{"compound": "Zn2Ni3O8 (zinc nickel oxide)", "space_group": "C2/m", "system": "(201)-oriented surface, top layer a half layer of Ni, then 2 O", "method": "r2SCAN+U", "surface formation energy [J/m^2]": 1.12}